crystal & space group & functional & result \\
\hline
HfGe₂SiO₈ & #35 & DFT-r2SCAN & harmonic mean of the directional hole effective masses 1.634 mₑ \\
Pb₂GeTe₃ & #156 & DFT-PBEsol & volumetric mass density 7.799 g/cm^3; average nearest-neighbor distance 3.071 Å; a-axis lattice constant 4.407 Å; cell parameter along the c axis 22.02 Å; avg. NN distance at the Te site (6 neighbors) 3.141 Å \\